DFT results

Compound; System; Method; Remark; Result
Si-I; substitutional Cr atom, charge -1, spin 3/2, about C3v symmetry, nucleus: Si with 4 Si at 2.36 Å, 5.95 Å from the atom with the most spin, mean of 6 alike; DFT-HSE06; the isotropic part lacks core polarization; "principal ²⁹Si hyperfine value (smallest in size) 3.38 MHz; principal ²⁹Si hyperfine value (middle in size) 3.50 MHz; principal ²⁹Si hyperfine value (largest in size) 5.18 MHz"
interstitial F in amorphous In-Ga-Zn oxide (In:Ga:Zn = 2:2:1); at a site where it rests at charge -1 as a fluoride ion, with F bonded to Zn at 1.96 Å, In at 2.10 Å, Fermi level at the conduction band minimum, against ½F2; HSE06 (relaxed in HSE06); "a learned potential made the glass; not checked against measurements; one site in one model"; formation energy (charge -1) -3.35 eV